Crystal; Space group; Case; Theory; Mean outward displacement of first-shell atoms from the defect site [Å]; Largest host-atom relaxation distance [Å]
trigonal Zn3SSe2; P3m1; S_Se× (site 1 of 2), calculated in a cell of 24 atoms; DFT-PBEsol; -0.081; 0.107
rhombohedral Ti4C3N; R-3m; V_C× (site 2 of 2), calculated in a cell of 32 atoms; DFT-PBE; 0.078; 0.079
ZrMoS3Te; P3m1; neutral Te-on-Mo antisite, 24-atom cell; PBE+D3(BJ); 0.141; 0.154
trigonal TaNbVN3; P3m1; v_N× (next to 3 Nb and 3 Ta), calculated in a cell of 24 atoms; DFT-PBEsol; 0.010; 0.015
CuAu-ordered InAlAs2; -; V_As×, 32-atom supercell at +2% (001) epitaxial strain; DFT-PBE; -0.067; 0.554
tetragonal Zn4ZrP2As2; P4/mmm; Zn_Zr×, calculated in a cell of 36 atoms; DFT-PBE; 0.017; 0.182
monoclinic Ge3Si; Cm; V_Ge× (site 6 of 9), calculated in a cell of 36 atoms; DFT-PBEsol; -0.357; 0.453
In2GaAlP4; R3m; neutral P vacancy (next to 1 Ga and 3 In), 32-atom cell; DFT-PBE; -0.142; 0.263